First-principles data

Q: What does r²SCAN give for Y3Pd2In3 (space group P-62m)?
A: The D$_{calc}$ is 7.32 g/cm3, the E$_{hull}$ (compound itself excluded from the hull) is 26 meV atom⁻¹, the cohesive energy is 4.29 eV/atom and the density of states at the Fermi level is 0.52 per eV per atom.

Q: What does r²SCAN give for DyAgSi (space group P-62m)?
A: The D$_{calc}$ is 8.34 g/cm3, the E$_{hull}$ (compound itself excluded from the hull) is -43 meV atom⁻¹ and the density of states at the Fermi level is 0.13 per eV per atom.

Task: estimate the r2SCAN+rVV10 result for Ag$_2$CdGeTe$_4$ (space group No. 82).
Answer: D$_{calc}$ 5.97 g/cm3, E$_{hull}$ (compound itself excluded from the hull) 6 meV atom⁻¹ and cohesive energy 2.89 eV/atom

Task: estimate the r²SCAN result for Sr$_3$AlN$_3$ (space group No. 176).
Answer: D$_{calc}$ 4.10 g/cm3, E$_{hull}$ (compound itself excluded from the hull) 49 meV atom⁻¹ and cohesive energy 4.31 eV/atom

Q: What does GGA-PBEsol give for LaMo5O8 (space group P21/c)?
A: The D$_{calc}$ is 7.80 g/cm3, the E$_{hull}$ (compound itself excluded from the hull) is -79 meV atom⁻¹ and the density of states at the Fermi level is 0.33 per eV per atom.

Q: What does r²SCAN give for TaRu4Ga3 (space group I4/mmm)?
A: The D$_{calc}$ is 11.79 g/cm3, the E$_{hull}$ (compound itself excluded from the hull) is -9 meV atom⁻¹, the cohesive energy is 5.70 eV/atom and the density of states at the Fermi level is 0.46 per eV per atom.

Task: estimate the GGA-PBEsol result for Ti$_5$NbC$_3$ (space group No. 12).
Answer: D$_{calc}$ 5.18 g/cm3, E$_{hull}$ (compound itself excluded from the hull) 42 meV atom⁻¹ and density of states at the Fermi level 0.67 per eV per atom

Task: estimate the r2SCAN+rVV10 result for aluminum arsenite (space group No. 148).
Answer: D$_{calc}$ 4.04 g/cm3, E$_{hull}$ (compound itself excluded from the hull) 1 meV atom⁻¹ and cohesive energy 5.41 eV/atom

Task: estimate the r2SCAN+rVV10 result for NiBSe$_3$ (space group No. 12).
Answer: D$_{calc}$ 5.65 g/cm3, E$_{hull}$ (compound itself excluded from the hull) 27 meV atom⁻¹ and cohesive energy 4.14 eV/atom

Task: estimate the r²SCAN result for Sc$_3$S$_4$ (space group No. 65).
Answer: D$_{calc}$ 3.13 g/cm3, E$_{hull}$ (compound itself excluded from the hull) 6 meV atom⁻¹, cohesive energy 5.63 eV/atom and density of states at the Fermi level 0.26 per eV per atom

Task: estimate the r²SCAN result for Fe$_8$N (space group No. 139).
Answer: D$_{calc}$ 7.58 g/cm3, E$_{hull}$ (compound itself excluded from the hull) -27 meV atom⁻¹, cohesive energy 4.74 eV/atom and density of states at the Fermi level 0.36 per eV per atom
When it is measured, the density is 7.41 g/cm³ (α'').

Task: estimate the r2SCAN+U result for Mn$_2$FeCr$_3$O$_8$ (space group No. 166).
Answer: D$_{calc}$ 4.91 g/cm3 and E$_{hull}$ (compound itself excluded from the hull) 3 meV atom⁻¹